First-principles data

Crystal  Space group  Case  Theory  Remark  Result
NiZr2S4(010) surface  Cm  3.6 Å film  r²SCAN  -  calculated smallest valence-to-conduction band gap at the same k-point 0.962 eV
AgLi2PSe4  I-42m  -  PBEsol  -  stiffness matrix element C33 38.26 GPa; stiffness matrix element C44 8.64 GPa; highest phonon frequency at q = 0 for the cell used in the calculation 418.0 1/cm; optical transition energy (median) 4.335 eV; enthalpy of mixing ΔH_mix from the I-42m end members Li3PSe4 and Ag3PSe4 -5.679 meV per atom; ν (Hill average) 0.380
Nb3Ge2(100) surface  P4/mbm  3.4 Å film  PBEsol  -  specific surface energy 2.49 J m-2
Cu4Hf3SiGe  P-6  -  PET-MAD-S 1.6 (machine-learned potential)  -  polycrystalline shear wave velocity 2.679 km/s; Debye temperature from elastic constants 358.8 K
Cu3BaS3  R-3  neutral Ba self-interstitial (Ba_i), 28-atom cell  r²SCAN+SOC  -  DOS near E_F (about ±0.4 eV) 0.428 states/eV per atom
Al5Rh2  P63/mmc  substitutional Mo on the Rh site (Mo_Rh) (12-fold site), 1 in 8  PBEsol  -  energy of substitution 2.50 eV
Al9Ni2Co4  R3  -  PET-OMat-S (machine-learned potential)  -  polycrystalline shear wave velocity 3.962 km/s; Debye temperature from elastic constants 548.0 K
Pb5SSe3Te  Cm  -  PBEsol  without LO-TO splitting  ω_max(Γ) 177 1/cm
InCuPdTi  F-43m  neutral In on the Cu site (In_Cu), 32-atom cell  PBEsol  -  DOS near E_F (about ±0.4 eV) 0.445 states/eV per atom
GaZn2BaP  I4mm  -  r²SCAN  -  DOS near E_F (about ±0.4 eV) 0.170 states/eV per atom
ZnP2(100) surface  Pna21  13.8 Å film  PBEsol+D3(BJ)  -  ionization potential (IP) 5.02 eV
Ag3Cu  P63/mmc  -  PBEsol  -  E_f 0.08 eV/atom